A nearest-neighbor Va_Ga–N_As pair in GaAs (gallium arsenide) (charge -3, C3v symmetry, local vibrational mode: the 2nd highest of 2) was studied in DFT-r2SCAN, where its harmonic ¹⁴N → ¹⁵N isotope shift for the defect N atom equals -3.7 cm^-1.
A nearest-neighbor B_Si–B_Si pair in 4H-SiC in P6_3mc (4H polytype, charge -1, C1 symmetry, local vibrational mode: the highest of 5, mostly of atoms other than the defect's B and B, in a phonon gap) was studied in DFT-r2SCAN (remark: its lab check passed, but had no case like this), where its harmonic isotope shift for ¹¹B → ¹⁰B at both B atoms of the defect equals 0.9 cm^-1 and its ¹²C→¹³C isotope shift of the harmonic frequency for one C atom 1.65 Å from the defect's B equals -7.0 cm^-1.
Within DFT-r2SCAN, N on O's site next to Ti on Hf's site in HfO2 in Pca21 (charge +1, at a 3-fold site of O, C1 symmetry, local vibrational mode: the only one, mainly a stretch of O-N) (remark: its lab check passed, but had no case like this; may lie within the host's longitudinal optical band) is found to have a harmonic ¹⁴N → ¹⁵N isotope shift for the defect N atom of -13.3 cm^-1 and a ¹⁶O → ¹⁸O isotope shift of the harmonic frequency for an O atom 1.51 Å from the defect N atom of -15.1 cm^-1.
A nearest-neighbor N_i–B_Ga pair in GaN (gallium nitride) (charge 0, Cs symmetry, local vibrational mode: the 4th highest of 10) was studied in DFT-r2SCAN (remark: may lie within the host's longitudinal optical band), where its harmonic vibrational frequency shift on substituting ¹⁰B for the defect's ¹¹B equals 9.2 cm^-1 and its isotopic shift in harmonic frequency on replacing ¹⁴N with ¹⁵N at a site 1.66 Å from the defect's B equals -13.6 cm^-1.
In on Zn's site next to interstitial H in zinc-blende ZnSe in F-43m (charge 0, C3v symmetry, local vibrational mode: the 2nd highest of 2, a bend or wag of H across its bond to In, 2-fold degenerate) was studied in DFT-r2SCAN, where its deuterium isotopic shift Δν in the harmonic approximation (D substituted for the defect H) equals -196.9 cm^-1 and its ν(H)/ν(D) (harmonic, H → D at the defect) equals 1.400.
Sc on Zr's site next to Si on Zr's site in monoclinic ZrO2 in P21/c (charge -1, C1 symmetry, local vibrational mode: the 2nd highest of 3) was studied in DFT-r2SCAN (remark: its lab check passed, but had no case like this), where its ²⁸Si→³⁰Si isotope shift of the harmonic frequency for the defect's Si atom equals -3.2 cm^-1.
A nearest-neighbor H_i–Cd_In pair in InP (indium phosphide) (charge 0, C3v symmetry, local vibrational mode: the highest of 3 found about its light atoms, mainly a stretch of P-H) was studied in DFT-r2SCAN, where its deuterium isotopic shift Δν in the harmonic approximation (D substituted for the defect H) equals -679.8 cm^-1 and its ν(H)/ν(D) (harmonic, H → D at the defect) equals 1.395.
A nearest-neighbor N_i–Y_Al pair in AlN (aluminum nitride) (charge +2, C1 symmetry, local vibrational mode: the only one, mainly a stretch of N-N) was studied in DFT-r2SCAN, where its harmonic ¹⁴N → ¹⁵N isotope shift for the defect N atom equals -31.0 cm^-1 and its ¹⁴N → ¹⁵N isotope shift of the harmonic frequency for an N atom 1.20 Å from the defect N atom equals -27.6 cm^-1.
Within DFT-r2SCAN, the point defect N_i in C in Fd-3m (charge -1, C2v symmetry, local vibrational mode: the highest of 2, mainly a stretch of C-N) is found to have a harmonic ¹⁴N → ¹⁵N isotope shift for the defect N atom of -25.1 cm^-1 and a ¹²C→¹³C isotope shift of the harmonic frequency for one C atom 1.27 Å from the defect's N of -41.3 cm^-1.